[TPSS] S2Sb2Te in #139, at 4.5 GPa (remark: doubtful): density of states within about 0.2 eV of the Fermi level = 0.111 states/eV per atom
[DFT (PBEsol)] B2 AuCd in #221, +1.6% biaxial strain in the (001) plane: density of states within about 0.2 eV of the Fermi level = 0.240 states/eV per atom, mean Fermi velocity = 15.08 10⁵ m/s, energy relative to the unstrained cell = 0.275 meV/atom, mean in-plane stress, positive in tension = 0.135 GPa
[DFT (PBE)] CSi7 in #215, +3.6% shear strain between [110] and [001]: density of states within about 0.2 eV of the Fermi level = 0.058 states/eV per atom
[rSCAN] Ni3Zn3Pb2 in Pmm2: density of states within about 0.2 eV of the Fermi level = 0.547 states/eV per atom
[vdW-DF-cx] S2Se2TaW in #156, on the lattice of WReS2Se2: density of states within about 0.2 eV of the Fermi level = 0.472 states/eV per atom
[DFT (PBE)] CoNi2Ru in #9: density of states within about 0.2 eV of the Fermi level = 1.453 states/eV per atom, spin polarisation near the Fermi level = -32.08 %, largest spin moment on one atom = 1.620 μB
[DFT (PBE)] Cu in Fm-3m: density of states within about 0.2 eV of the Fermi level = 0.307 states/eV per atom, mean Fermi velocity = 10.76 10⁵ m/s, shear modulus (Hill average) = 52.45 GPa, Young's modulus (Hill average) = 140.3 GPa, elastic constant C11 = 180.2 GPa, elastic constant C12 = 125.9 GPa [experimental value: shear modulus = 46 GPa (298 K, annealed), Young's modulus = 125 GPa (fcc), C11 = 168 GPa (single crystal, 300 K), C12 = 121 GPa (fcc, single crystal)]
[r2SCAN meta-GGA] BiKNb2O6 in #25: density of states within about 0.2 eV of the Fermi level = 0.358 states/eV per atom
[r2SCAN meta-GGA] ordered Hf0.8Zr0.2N in #166: density of states within about 0.2 eV of the Fermi level = 0.295 states/eV per atom
[r2SCAN meta-GGA] FeLa2O6Ti in #123: density of states within about 0.2 eV of the Fermi level = 0.235 states/eV per atom, spin polarisation near the Fermi level = -65.99 %, largest spin moment on one atom = 3.686 μB
[DFT (PBE)] EuO6Ta2 in #123, -0.8% biaxial strain in the (001) plane: density of states within about 0.2 eV of the Fermi level = 0.453 states/eV per atom, spin polarisation near the Fermi level = 78.89 %, largest spin moment on one atom = 6.486 μB, energy relative to the unstrained cell = 2.539 meV/atom, mean in-plane stress, positive in tension = -3.362 GPa
[DFT (PBE)] PdTiZn2 in #225: density of states within about 0.2 eV of the Fermi level = 0.538 states/eV per atom, mean Fermi velocity = 3.059 10⁵ m/s